First-principles data

Q: What does HSE give for Ca on Al's site next to Zn on Al's site in wurtzite AlN (P63mc) (charge 0, spin 1, about C1 symmetry, nucleus: Al with 4 N at 1.86 to 1.88 Å, 5.32 Å from the atom with the most spin)?
A: The quadrupole coupling eQVzz/h of ²⁷Al is -3.69 MHz, the field-gradient asymmetry η is 0.82, the net spin on the atom (in its Voronoi cell) is -0.001 electrons, the net s spin on the atom (in its PAW sphere) is -0.003 electrons, the net p spin on the atom (in its PAW sphere) is -0.006 electrons and the net d spin on the atom (in its PAW sphere) is 0.004 electrons.